First-principles data

formula  symmetry  system  theory  remark  result
the reaction Ni(CH3)Cl* → NiCl* + CH3* on Al-terminated NiAl(100)  -  -  rev-vdW-DF2  this method puts whole depositions too far uphill  ΔEr (each adsorbed species calculated separately) -0.14 eV
Hf0.75Zr0.25O2 in the tetragonal P42/nmc structure with Ca replacing 3.12% of the cations, charge-balanced by vacancies on 1.56% of the O sites  -  σ = 0, single SQS configuration, Hf23Zr8CaO63  r2SCAN+rVV10  -  mean Born dynamical charge of Ca 2.54 e; mean Born dynamical charge of Hf 5.27 e; mean Born dynamical charge of Zr 5.34 e; mean Born dynamical charge of O -2.64 e
anatase (TiO2)  -  substitutional vanadium on the Ti site, charge +2, spin 1/2, about C1 symmetry, nucleus: O with 1 V at 1.91 Å and 2 Ti at 1.99 to 2.01 Å, 2.64 Å from the atom with the most spin  DFT-HSE06  a lower, rearranged state exists  p-orbital spin population in the atom's PAW sphere 0.034 electrons
cubic Sc2O3  Ia-3  substitutional K on the Sc site, substitutional site 8a, coordination number 6 with O ligands, mean bond length at the site 2.12 Å  DFT-r2SCAN  -  number of unpaired electrons in the -1 charge state 1; number of unpaired electrons in the -2 charge state 0.0
BHOC(CF3)(CHC(CF3)(O))* → hfac* + BH* on Rh(100)  -  hfac: hexafluoroacetylacetonate  RPBE//rev-vdW-DF2  further bonds break past the saddle  activation energy (Ea) relative to the adsorbed reactant state 0.78 eV
NiF4(H2O)2⁻ (aq)  -  spin-1/2 octahedral complex  ωB97M-V/SMD//B3LYP-D4 with 12 explicit outer waters  -  total intrinsic atomic orbital (IAO) charge on the outer waters -0.10 e
CH3N(CH3)CH2C(CH3)O adsorbed on Ni-terminated δ-Ni2Si(100) (axes b < a < c) precovered with 15.3 Si per nm²  -  1.05 nm² cell  RPBE//rev-vdW-DF2  the same calculation in rev-vdW-DF2 missed its lab check on clean surfaces; the surface itself rearranges  chemisorption or physisorption energy (negative if bound) -0.52 eV; ΔΔE_ads vs. clean surface (positive = weaker binding) 0.01 eV
alpha-quartz GeO2  -  P–Al defect pair (P_Ge–Al_Ge), global-minimum configuration found for each charge state  DD-r2SCAN  its two charges lie on unlike sites or axes; not checked against measurements  donor level (1+/0) above Ev 2.11 eV; pressure dependence of the (+1/0) level above EV, d(ET − EV)/dP 7 meV/GPa; d[EC − ε(+1/0)]/dP 40 meV/GPa